| Formula | Symmetry | System | Functional | Remark | Result |
|---|---|---|---|---|---|
| HfPd | Pm-3m | (111) surface, ending in half a plane of Hf over Pd | DFT (r2SCAN) | - | E_vac − E_F 3.33 eV |
| zinc-blende AlAs | F-43m | Be on Al's site next to C on As's site | hybrid DFT (HSE06) | Be_Al–C_As(0) may not be converged; shallow levels aren't counted | maximum stable charge 0 e |
| WS2 | P63/mmc | Be migration by the interstitial mechanism, bulk 2H, charge +2 | DFT (r2SCAN) | - | barrier to migration along the (0 0 1) plane 0.71 eV |
| Zn3BeS4 | I-42m, No. 121 | zinc antisite on the sulfur site (ZnS) | hybrid DFT (HSE06) | - | E(1−/2−) - E_VBM 3.78 eV; E_CBM - E(1−/2−) 0.22 eV |